Relaxed structures from a DFT study of C on Si's site next to interstitial Co in Si (Fd-3m)

They can include metastable forms and reference structures, such as a clean host or a free molecule. Learned potentials proposed many of the starting structures, and made any amorphous part.

A periodic cell (CCoSi255, net moment 1 μB), relaxed in DD-r2SCAN (8.5% exact exchange):
257
Lattice="-10.8755 10.8755 10.8755 10.8755 -10.8755 10.8755 10.8755 10.8755 -10.8755" pbc="T T T"
Si 8.171 10.883 -8.167
Si 10.865 8.156 -8.146
Si 9.496 6.798 -6.78
Si 5.429 5.445 -5.428
Si 8.123 8.156 -5.41
Si 10.87 10.877 -5.435
Si 5.438 16.309 -5.435
Si 9.499 4.09 -4.073
Si 12.231 6.795 -4.081
Si 9.505 9.516 -4.073
Si 6.804 12.243 -4.082
Si 4.077 14.944 -4.073
Si 4.06 4.143 -4.032
Si 6.731 6.814 -4.032
Si 5.42 2.743 -2.716
Si 10.863 2.731 -2.714
Si 16.317 2.721 -2.718
Si 13.593 5.434 -2.724
Si 2.688 5.531 -2.666
Si 8.131 5.454 -2.716
Si 5.343 8.186 -2.666
Si 10.869 8.154 -2.719
Si 2.747 10.783 -2.666
Si 8.138 10.869 -2.714
Si 5.43 13.577 -2.714
Si 4.072 1.372 -1.356
Si 9.485 1.389 -1.356
Si 14.955 1.364 -1.357
Si 1.352 4.115 -1.351
Si 6.727 4.147 -1.356
Si 12.229 4.085 -1.357
Si 9.502 6.802 -1.356
Si 6.759 9.522 -1.351
Si 12.233 9.514 -1.364
Si 4.083 12.198 -1.351
Si 9.504 12.227 -1.36
Si 1.363 14.941 -1.356
Si 6.789 14.943 -1.36
Si 4.075 17.671 -1.364
Si 3.78 7.095 -1.118
Si 1.655 9.219 -1.118
Si 0.007 0.006 -0.004
Si 5.432 0.007 0.004
Si 10.857 0.018 -0.003
Si 16.325 0.013 0.002
Si 2.716 2.742 -0.003
Si 13.592 2.724 0
Si 8.111 2.764 0
Si 10.867 5.443 0.004
Si 0.087 5.526 0.03
Si 5.322 5.553 -0.031
Si 8.132 8.158 -0.003
Si 0.113 10.761 -0.03
Si 5.348 10.787 0.03
Si 10.868 10.868 -0.004
Si 2.719 13.571 -0.002
Si 8.118 13.557 0.003
Si 0.004 16.306 0.004
Si 5.429 16.307 -0.004
C 2.717 8.157 0.188
Si 1.549 6.988 1.263
Si 3.886 9.326 1.263
Si 4.08 -1.358 1.367
Si 9.511 -1.355 1.357
Si 14.957 -1.355 1.357
Si 1.364 1.37 1.355
Si 6.791 1.368 1.363
Si 12.229 1.363 1.357
Si 17.695 1.383 1.355
Si -1.307 4.132 1.365
Si 4.076 4.106 1.354
Si 9.506 4.083 1.363
Si 14.955 4.088 1.353
Si 6.768 6.798 1.354
Si 12.232 6.794 1.367
Si -1.333 9.515 1.354
Si 9.504 9.511 1.355
Si 1.359 12.207 1.354
Si 6.743 12.182 1.365
Si -1.356 14.945 1.363
Si 4.072 14.943 1.355
Si 1.355 17.671 1.367
Si -1.351 20.394 1.353
Si 5.445 -2.718 2.729
Si 10.874 -2.715 2.714
Si 2.717 0.006 2.72
Si 8.156 0.004 2.722
Si 13.589 0 2.714
Si 0.01 2.731 2.719
Si 5.433 2.734 2.713
Si 10.87 2.718 2.722
Si 16.32 2.734 2.709
Si -2.707 5.448 2.719
Si 8.14 5.441 2.713
Si 13.592 5.429 2.729
Si 2.729 5.492 2.689
Si 5.382 8.145 2.689
Si 0.053 8.168 2.689
Si 10.869 8.158 2.72
Si 2.706 10.821 2.689
Si -2.705 10.872 2.714
Si 8.143 10.865 2.719
Si 0.002 13.58 2.714
Si 5.426 13.582 2.719
Si -2.721 16.309 2.722
Si 2.719 16.308 2.72
Si 4.079 -4.081 4.08
Si 14.953 -4.079 4.081
Si 1.356 -1.357 4.08
Si 6.815 -1.361 4.095
Si 12.233 -1.359 4.081
Si 17.688 -1.363 4.057
Si -1.353 1.367 4.076
Si 4.08 1.368 4.075
Si 9.52 1.355 4.087
Si 14.949 1.375 4.057
Si -4.071 4.086 4.076
Si 1.365 4.115 4.053
Si 6.797 4.077 4.083
Si 12.235 4.059 4.095
Si -1.324 6.804 4.054
Si 4.086 6.789 4.098
Si 9.506 6.795 4.075
Si -4.071 9.518 4.075
Si 1.35 9.525 4.099
Si 6.76 9.509 4.053
Si -1.362 12.236 4.084
Si 4.07 12.199 4.054
Si 9.507 12.227 4.076
Si 1.356 14.945 4.075
Si 6.788 14.946 4.076
Si -4.084 14.958 4.086
Si 5.441 -5.439 5.441
Si 2.718 -2.719 5.438
Si 13.593 -2.719 5.428
Si 5.442 0.003 5.437
Si 10.881 -0.007 5.448
Si 16.349 0.036 5.381
Si -2.712 2.726 5.435
Si 2.719 2.739 5.424
Si 8.159 2.715 5.44
Si 0.006 5.444 5.437
Si 10.871 5.432 5.437
Si -2.7 8.158 5.424
Si 2.718 8.157 5.444
Si 8.136 8.155 5.424
Si -5.435 10.881 5.437
Si 5.43 10.869 5.437
Si -2.724 13.598 5.44
Si 2.716 13.574 5.424
Si 8.148 13.587 5.435
Si -0.007 16.31 5.437
Si 8.188 -2.718 5.466
Si 13.593 2.686 5.466
Si 5.443 5.431 5.453
Si -0.008 10.882 5.454
Si 12.177 -4.135 6.732
Si 15.009 -1.302 6.732
Si 6.806 -4.078 6.802
Si 4.08 -1.357 6.795
Si 9.58 -1.376 6.843
Si 6.812 1.348 6.802
Si 12.25 1.295 6.843
Si 1.358 1.37 6.789
Si -1.355 4.084 6.795
Si 4.083 4.071 6.806
Si 9.526 4.063 6.802
Si -4.069 6.797 6.789
Si 1.36 6.799 6.804
Si 6.803 6.791 6.806
Si 12.232 6.794 6.795
Si -6.796 9.519 6.795
Si -1.368 9.522 6.807
Si 4.075 9.514 6.804
Si 9.505 9.516 6.789
Si 1.352 12.242 6.807
Si 6.791 12.23 6.795
Si -4.091 12.251 6.802
Si 4.077 14.944 6.789
Co 13.592 -2.718 7.938
Si 10.881 -8.14 8.161
Si 8.173 -5.431 8.161
Si 5.442 -2.716 8.157
Si 10.967 -2.749 8.21
Si 2.718 0.004 8.151
Si 8.18 -0.017 8.16
Si -0.006 2.717 8.158
Si 5.448 2.706 8.161
Si 10.891 2.695 8.16
Si -2.722 5.433 8.158
Si 2.719 5.434 8.162
Si 8.168 5.426 8.161
Si 13.59 5.432 8.157
Si -5.435 8.157 8.151
Si -0.005 8.158 8.162
Si 5.44 8.155 8.162
Si 10.871 8.156 8.151
Si -8.155 10.881 8.157
Si -2.733 10.887 8.161
Si 2.716 10.879 8.162
Si 8.158 10.88 8.158
Si 9.522 -9.505 9.515
Si 6.807 -6.79 9.515
Si 4.078 -4.076 9.512
Si 9.551 -4.084 9.524
Si 6.809 -1.364 9.52
Si 9.584 1.29 9.52
Si 4.082 1.353 9.519
Si 6.826 4.048 9.52
Si 1.356 4.074 9.519
Si -1.365 6.795 9.519
Si 4.085 6.789 9.52
Si 9.522 6.792 9.519
Si -4.086 9.521 9.519
Si 1.35 9.524 9.52
Si 6.801 9.519 9.519
Si 8.192 -8.12 10.878
Si 5.443 -5.43 10.871
Si 2.718 -2.719 10.879
Si 8.179 -2.72 10.873
Si 5.444 -0.005 10.879
Si 2.719 2.714 10.875
Si 8.2 2.674 10.875
Si -0.014 5.425 10.878
Si 5.454 5.42 10.872
Si -8.158 8.157 10.879
Si -2.725 8.158 10.876
Si 2.718 8.157 10.875
Si 8.161 8.155 10.875
Si 6.807 -4.073 12.231
Si 4.079 -1.357 12.242
Si 1.356 1.35 12.229
Si 6.805 1.355 12.239
Si -1.384 4.055 12.231
Si 4.082 4.074 12.233
Si -4.089 6.795 12.229
Si 1.353 6.792 12.233
Si 6.8 6.793 12.233
Si 5.442 -2.72 13.595
Si 2.718 0.009 13.605
Si -0.009 2.703 13.584
Si 5.44 2.72 13.597
Si -2.735 5.43 13.584
Si 2.721 5.438 13.589
Si 5.436 8.153 13.589
Si 1.362 4.062 14.933
Si -1.377 6.8 14.933
Si 4.08 -4.08 14.956
Si 1.356 -1.357 14.956
Si 4.076 1.378 14.971
Si 2.718 -2.719 16.313
Si -0.002 0.004 16.316
Si 2.718 2.751 16.341
Si -0.037 5.402 16.257
Si 1.359 1.369 17.678
Si -1.368 4.071 17.668
Si 1.361 -1.358 20.387

A periodic cell (CCoSi255, charge +1, net moment 2 μB), relaxed in r2SCAN:
257
Lattice="-10.8885 10.8885 10.8885 10.8885 -10.8885 10.8885 10.8885 10.8885 -10.8885" pbc="T T T"
Si 9.527 6.804 -6.805
Si 9.527 12.238 -6.815
Si 6.803 14.969 -6.803
Si 10.891 5.448 -5.443
Si 8.165 8.166 -5.445
Si 8.166 13.604 -5.448
Si 5.44 16.33 -5.44
Si 4.084 4.082 -4.083
Si 14.97 4.082 -4.083
Si 6.796 6.813 -4.083
Si 12.258 6.813 -4.084
Si 9.527 9.528 -4.083
Si 6.801 12.25 -4.084
Si 5.448 2.724 -2.722
Si 16.331 2.722 -2.719
Si 2.723 5.443 -2.721
Si 8.163 5.448 -2.723
Si 13.608 5.443 -2.72
Si 5.427 8.18 -2.723
Si 10.889 8.166 -2.721
Si 8.163 10.888 -2.721
Si 5.437 13.615 -2.724
Si 4.094 1.366 -1.353
Si 9.527 1.362 -1.357
Si 6.808 4.085 -1.359
Si 12.247 4.08 -1.359
Si 4.081 6.807 -1.359
Si 9.527 6.804 -1.361
Si 14.965 6.803 -1.355
Si 6.801 9.528 -1.361
Si 12.249 9.523 -1.357
Si 9.527 12.238 -1.352
Si 4.07 12.253 -1.371
Si 4.079 17.693 -1.362
Si 1.372 4.081 -1.35
Si 17.682 4.084 -1.35
Si -0.005 0.011 0.013
Si 5.452 0.003 0.009
Si 10.889 -0.002 0.002
Si 2.741 2.724 0.019
Si 8.168 2.727 0.007
Si 13.608 2.719 0.002
Si 19.051 2.722 0.001
Si 0.001 5.443 0.002
Si 5.446 5.444 0.004
Si 10.884 5.441 0.004
Si 16.313 5.442 0.019
Si 2.714 8.171 -0.007
Si 8.164 8.163 0.002
Si 13.604 8.162 0.009
Si 5.435 10.892 -0.008
Si 10.888 10.87 0.017
Si 2.675 13.608 -0.046
Si 5.44 16.332 -0.002
Si 1.351 12.253 1.349
Si 4.051 14.971 1.33
Si 4.093 -1.355 1.371
Si 9.528 -1.338 1.388
Si 1.369 1.366 1.372
Si 6.815 1.365 1.373
Si 12.252 1.356 1.361
Si 17.693 1.357 1.36
Si -1.361 4.082 1.363
Si 4.114 4.083 1.393
Si 9.527 4.087 1.375
Si 14.943 4.078 1.39
Si 1.362 6.807 1.359
Si 6.806 6.805 1.365
Si 12.24 6.798 1.372
Si 4.073 9.533 1.351
Si 9.526 9.496 1.388
Si 6.797 12.255 1.35
Si 1.36 17.693 1.358
Si 5.451 -2.717 2.73
Si 2.73 0.003 2.73
Si 13.611 -0.006 2.721
Si 19.055 -0.019 2.705
Si 0 2.724 2.726
Si 10.885 2.712 2.725
Si 16.33 2.719 2.725
Si -2.725 5.443 2.724
Si 2.725 5.444 2.724
Si 8.151 5.438 2.741
Si -0.002 8.18 2.706
Si 5.429 8.164 2.708
Si 2.713 10.892 2.714
Si 8.171 10.899 2.709
Si -0.003 13.615 2.715
Si 5.424 13.613 2.703
Si -2.719 16.33 2.719
Si 2.72 16.332 2.719
Si 0.001 19.051 2.721
Si 8.172 0.04 2.767
Si 5.49 2.72 2.769
Si 13.567 5.444 2.765
Si 10.886 8.124 2.772
Si 6.767 9.565 4.046
Si 4.084 -4.081 4.082
Si 1.365 -1.361 4.083
Si 6.813 -1.353 4.092
Si 12.252 -1.368 4.08
Si 17.693 -1.365 4.08
Si 4.095 1.365 4.093
Si 14.971 1.356 4.081
Si 1.363 4.085 4.087
Si 12.197 4.059 4.135
Si -1.361 6.813 4.075
Si 4.086 6.805 4.084
Si 14.96 6.798 4.093
Si 1.361 9.528 4.079
Si 12.25 9.518 4.082
Si -1.362 12.25 4.08
Si 4.072 12.255 4.075
Si -4.082 14.969 4.082
Si 1.357 14.973 4.081
Si 6.794 14.97 4.072
Si 9.538 1.416 4.15
Si 6.879 4.069 4.158
Si 9.521 6.737 4.152
Si 2.738 -2.708 5.446
Si 8.169 -2.724 5.447
Si 13.612 -2.725 5.441
Si 0.002 -0.001 5.443
Si 10.893 -0.006 5.44
Si 16.33 -0.002 5.444
Si 2.728 2.727 5.447
Si 13.608 2.712 5.448
Si -0.002 5.448 5.442
Si 5.462 5.438 5.43
Si 13.56 8.124 5.446
Si -2.723 8.166 5.444
Si 2.723 8.163 5.443
Si 8.118 8.207 5.397
Si 0.001 10.888 5.442
Si 5.431 10.899 5.449
Si -2.726 13.604 5.444
Si 2.717 13.612 5.444
Si 8.162 13.612 5.44
Si -5.443 16.332 5.442
Si 5.442 16.332 5.443
Si 5.489 0.04 5.45
Si 8.354 2.88 5.633
Si 10.7 5.18 5.632
Si 9.527 -6.804 6.805
Si 6.804 -4.085 6.806
Si 12.25 -4.085 6.805
Si 9.527 -1.36 6.805
Si 4.11 -1.338 6.807
Si 14.944 -1.338 6.804
Si 1.364 1.362 6.806
Si 6.871 1.416 6.816
Si 12.182 1.416 6.795
C 9.527 4.018 6.805
Si -1.362 4.081 6.805
Si 4.096 4.087 6.806
Si 14.958 4.087 6.805
Si 6.873 6.737 6.799
Si 12.181 6.737 6.811
Si -4.084 6.804 6.805
Si 1.361 6.804 6.805
Co 9.527 6.927 6.805
Si -1.362 9.528 6.805
Si 4.109 9.496 6.804
Si 9.527 9.542 6.805
Si -4.093 12.238 6.805
Si 1.37 12.238 6.806
Si 6.806 12.251 6.805
Si -1.362 14.969 6.805
Si 10.7 2.88 7.978
Si 8.354 5.18 7.978
Si 10.892 -8.165 8.17
Si 8.161 -5.446 8.172
Si 5.442 -2.725 8.169
Si 10.885 -2.724 8.164
Si 2.724 -0.002 8.167
Si 8.161 -0.006 8.171
Si 13.565 0.04 8.16
Si -0.001 2.715 8.17
Si 5.446 2.712 8.163
Si -2.721 5.448 8.169
Si 2.725 5.441 8.162
Si 13.591 5.438 8.181
Si 5.494 8.124 8.165
Si -5.446 8.163 8.168
Si 0 8.166 8.167
Si 10.936 8.207 8.214
Si -8.154 10.899 8.162
Si -2.724 10.888 8.169
Si 2.739 10.87 8.166
Si 8.157 10.884 8.175
Si 0.003 13.604 8.166
Si 9.527 -9.526 9.527
Si 9.526 -4.085 9.529
Si 6.802 -1.368 9.53
Si 12.241 -1.353 9.519
Si 4.083 1.356 9.53
Si 9.516 1.416 9.461
Si -4.086 4.085 9.524
Si 1.362 4.08 9.526
Si 6.857 4.059 9.476
Si 12.174 4.069 9.453
Si 9.533 6.737 9.459
Si -1.362 6.813 9.536
Si 4.094 6.798 9.518
Si -4.084 9.528 9.532
Si 1.364 9.523 9.528
Si 6.804 9.518 9.528
Si 4.084 12.245 9.528
Si -9.49 9.565 9.565
Si 10.882 0.04 10.844
Si 5.487 5.444 10.845
Si 8.167 8.124 10.838
Si 8.163 -2.725 10.89
Si 5.443 -0.006 10.89
Si -2.723 2.724 10.884
Si 2.724 2.719 10.886
Si 8.169 2.712 10.886
Si 0.002 5.443 10.887
Si 10.903 5.438 10.87
Si -8.152 8.164 10.903
Si -2.721 8.18 10.905
Si 2.73 8.162 10.883
Si 5.443 10.884 10.889
Si 9.525 -1.338 12.223
Si 6.802 1.356 12.25
Si -1.362 4.082 12.248
Si 4.111 4.078 12.221
Si 9.527 4.087 12.236
Si 1.366 6.803 12.244
Si 6.814 6.798 12.239
Si 4.084 9.523 12.248
Si 9.528 9.496 12.223
Si 6.799 -4.086 12.256
Si 4.081 -1.366 12.251
Si 1.361 1.357 12.251
Si -4.085 6.807 12.251
Si 5.435 -2.727 13.617
Si 2.722 -0.005 13.61
Si 8.165 -0.002 13.609
Si 0.002 2.722 13.609
Si 5.446 2.719 13.609
Si -2.724 5.443 13.609
Si 2.741 5.442 13.591
Si 0.002 8.164 13.609
Si 5.45 8.162 13.602
Si 6.801 -1.365 14.971
Si -1.362 1.362 14.973
Si 4.081 1.357 14.972
Si 1.372 4.084 14.961
Si -1.361 6.803 14.971
Si 4.089 6.803 14.966
Si 0.008 -0.004 16.324
Si 5.427 -0.019 16.333
Si 2.723 2.722 16.33
Si 0.005 5.442 16.328
Si 4.056 -1.392 17.695
Si 1.36 1.363 17.694

A periodic cell (CCoSi255, net moment 1 μB), relaxed in r2SCAN:
257
Lattice="-10.8885 10.8885 10.8885 10.8885 -10.8885 10.8885 10.8885 10.8885 -10.8885" pbc="T T T"
Si 10.878 8.166 -8.156
Si 8.181 10.896 -8.176
Si 9.507 6.807 -6.788
Si 5.436 5.451 -5.436
Si 8.132 8.166 -5.416
Si 10.883 10.889 -5.441
Si 5.444 16.328 -5.441
Si 9.51 4.095 -4.078
Si 12.245 6.804 -4.086
Si 9.515 9.527 -4.078
Si 6.811 12.257 -4.088
Si 4.081 14.961 -4.078
Si 4.065 4.151 -4.037
Si 6.737 6.822 -4.037
Si 5.426 2.747 -2.719
Si 10.875 2.735 -2.718
Si 16.337 2.725 -2.721
Si 13.609 5.441 -2.727
Si 2.692 5.545 -2.67
Si 8.14 5.462 -2.719
Si 5.343 8.195 -2.67
Si 10.881 8.163 -2.722
Si 2.749 10.788 -2.67
Si 8.146 10.881 -2.717
Si 5.435 13.592 -2.717
Si 4.077 1.374 -1.358
Si 9.496 1.391 -1.358
Si 14.973 1.366 -1.358
Si 1.355 4.124 -1.354
Si 12.243 4.09 -1.359
Si 6.735 4.153 -1.357
Si 9.513 6.81 -1.358
Si 6.764 9.533 -1.354
Si 12.247 9.525 -1.365
Si 4.087 12.209 -1.354
Si 9.515 12.241 -1.362
Si 1.365 14.958 -1.358
Si 6.796 14.96 -1.362
Si 4.079 17.692 -1.365
Si 3.783 7.104 -1.116
Si 1.659 9.229 -1.116
Si 0.007 0.006 -0.004
Si 5.438 0.008 0.003
Si 10.869 0.018 -0.003
Si 16.344 0.013 0.002
Si 2.719 2.747 -0.004
Si 13.608 2.728 0
Si 8.12 2.767 0
Si 10.879 5.45 0.003
Si 0.087 5.533 0.032
Si 5.328 5.559 -0.03
Si 8.14 8.168 -0.004
Si 0.114 10.773 -0.031
Si 5.354 10.8 0.032
Si 10.881 10.881 -0.004
Si 2.723 13.586 -0.004
Si 8.128 13.573 0.003
Si 0.004 16.325 0.003
Si 5.435 16.326 -0.004
C 2.721 8.166 0.193
Si 1.55 6.995 1.269
Si 3.892 9.338 1.269
Si 4.085 -1.359 1.369
Si 9.522 -1.357 1.358
Si 14.975 -1.356 1.358
Si 1.365 1.373 1.356
Si 6.799 1.37 1.365
Si 12.244 1.365 1.358
Si 17.716 1.384 1.357
Si -1.309 4.137 1.367
Si 4.08 4.111 1.356
Si 9.517 4.088 1.365
Si 14.973 4.093 1.355
Si 6.776 6.807 1.356
Si 12.246 6.802 1.369
Si -1.334 9.526 1.355
Si 9.514 9.522 1.356
Si 1.361 12.221 1.356
Si 6.751 12.196 1.367
Si -1.357 14.963 1.365
Si 4.077 14.96 1.356
Si 1.357 17.692 1.369
Si -1.353 20.418 1.355
Si 5.452 -2.721 2.733
Si 10.887 -2.718 2.716
Si 2.72 0.006 2.723
Si 8.166 0.004 2.724
Si 13.606 0 2.716
Si 0.01 2.735 2.723
Si 5.44 2.737 2.717
Si 10.883 2.721 2.724
Si 16.339 2.738 2.712
Si 8.15 5.447 2.717
Si 13.609 5.435 2.733
Si -2.711 5.455 2.723
Si 2.732 5.498 2.694
Si 0.053 8.178 2.694
Si 5.389 8.155 2.694
Si 10.881 8.167 2.723
Si 2.709 10.835 2.694
Si -2.708 10.885 2.717
Si 8.153 10.878 2.723
Si 0.002 13.596 2.717
Si 5.432 13.598 2.723
Si -2.724 16.329 2.724
Si 2.722 16.327 2.723
Si 4.084 -4.086 4.085
Si 14.971 -4.084 4.085
Si 1.358 -1.358 4.085
Si 6.824 -1.362 4.1
Si 12.248 -1.36 4.085
Si 17.708 -1.364 4.062
Si -1.354 1.369 4.081
Si 4.084 1.37 4.08
Si 9.531 1.356 4.091
Si 14.967 1.377 4.062
Si -4.076 4.091 4.081
Si 1.367 4.119 4.059
Si 6.805 4.082 4.088
Si 12.25 4.064 4.1
Si -1.327 6.812 4.059
Si 4.091 6.796 4.105
Si 9.518 6.803 4.08
Si -4.076 9.53 4.08
Si 1.351 9.536 4.104
Si 6.768 9.52 4.059
Si 4.075 12.214 4.059
Si 9.518 12.242 4.081
Si -1.363 12.251 4.088
Si -4.089 14.976 4.091
Si 1.357 14.963 4.08
Si 6.796 14.964 4.081
Si 5.448 -5.445 5.448
Si 2.721 -2.722 5.444
Si 13.609 -2.722 5.432
Si 5.449 0.003 5.443
Si 16.366 0.035 5.388
Si -2.716 2.729 5.441
Si 2.723 2.741 5.431
Si 8.169 2.718 5.446
Si 10.884 5.438 5.444
Si 0.005 5.451 5.444
Si -2.704 8.168 5.431
Si 8.146 8.165 5.431
Si -5.442 10.894 5.443
Si 5.437 10.882 5.444
Si -2.727 13.614 5.446
Si 2.719 13.591 5.431
Si 8.158 13.603 5.441
Si -0.007 16.329 5.443
Si 8.199 -2.722 5.473
Si 10.894 -0.007 5.453
Si 13.609 2.688 5.473
Si 5.45 5.437 5.46
Si 2.721 8.166 5.451
Si -0.008 10.896 5.46
Si 12.194 -4.137 6.738
Si 15.024 -1.307 6.738
Si 6.815 -4.083 6.811
Si 4.085 -1.359 6.803
Si 6.82 1.349 6.81
Si 1.359 1.371 6.797
Si -1.358 4.088 6.804
Si 4.088 4.076 6.815
Si 9.538 4.067 6.81
Si -4.075 6.805 6.797
Si 1.362 6.807 6.813
Si 6.812 6.799 6.815
Si 12.247 6.802 6.803
Si -1.37 9.534 6.815
Si 4.08 9.525 6.813
Si 9.517 9.528 6.797
Si 6.799 12.245 6.804
Si -4.096 12.266 6.81
Si 1.354 12.257 6.815
Si 4.082 14.962 6.797
Si 9.594 -1.378 6.851
Si 12.266 1.294 6.851
Co 13.609 -2.722 7.953
Si 10.895 -8.148 8.171
Si 8.184 -5.437 8.171
Si 10.988 -2.751 8.219
Si 5.449 -2.719 8.166
Si 2.721 0.003 8.161
Si 8.19 -0.017 8.169
Si -0.007 2.719 8.168
Si 5.455 2.709 8.171
Si 10.905 2.697 8.169
Si -2.726 5.439 8.168
Si 2.722 5.44 8.172
Si 8.178 5.432 8.171
Si 13.606 5.438 8.166
Si -5.442 8.167 8.161
Si -0.005 8.168 8.172
Si 5.447 8.165 8.172
Si 10.884 8.166 8.161
Si -8.164 10.894 8.166
Si -2.736 10.9 8.171
Si 2.719 10.893 8.172
Si 8.168 10.894 8.168
Si 9.534 -9.516 9.527
Si 6.816 -6.797 9.527
Si 4.083 -4.08 9.523
Si 9.567 -4.088 9.534
Si 6.817 -1.366 9.531
Si 9.596 1.292 9.531
Si 4.087 1.354 9.53
Si 1.357 4.078 9.53
Si 6.834 4.053 9.531
Si -1.367 6.802 9.53
Si 4.09 6.797 9.531
Si 9.533 6.8 9.53
Si -4.092 9.532 9.53
Si 1.352 9.535 9.531
Si 6.809 9.53 9.53
Si 8.203 -8.129 10.891
Si 5.449 -5.436 10.884
Si 2.721 -2.722 10.893
Si 8.19 -2.724 10.885
Si 5.451 -0.005 10.892
Si 2.722 2.716 10.888
Si 8.21 2.677 10.889
Si -0.014 5.431 10.891
Si 5.461 5.426 10.885
Si -8.168 8.166 10.893
Si -2.729 8.168 10.888
Si 2.721 8.166 10.887
Si 8.171 8.165 10.888
Si 6.816 -4.078 12.244
Si 1.358 1.352 12.243
Si -1.386 4.06 12.245
Si 4.086 4.079 12.247
Si -4.094 6.803 12.243
Si 1.355 6.8 12.247
Si 6.808 6.801 12.247
Si 4.084 -1.358 12.257
Si 6.813 1.356 12.253
Si 5.449 -2.723 13.611
Si 2.722 0.009 13.621
Si -0.009 2.707 13.6
Si 5.447 2.723 13.613
Si -2.739 5.436 13.6
Si 2.725 5.444 13.605
Si 5.443 8.163 13.605
Si 4.085 -4.085 14.973
Si 1.357 -1.359 14.973
Si 4.081 1.381 14.989
Si 1.363 4.067 14.95
Si -1.378 6.809 14.95
Si 2.721 -2.722 16.332
Si -0.002 0.005 16.336
Si -0.036 5.409 16.276
Si 2.721 2.756 16.361
Si 4.084 -1.358 17.691
Si 1.36 1.372 17.699
Si -1.369 4.076 17.689
Si 1.363 -1.36 20.412
